First-principles data

1. C<sub>2</sub>HCl<sub>5</sub> (space group P2<sub>1</sub>/c, no. 14): r2SCAN+rVV10 m<sub>h</sub>* along b 1.8 m₀, m<sub>h</sub>* (21° from a*) 2.4 m₀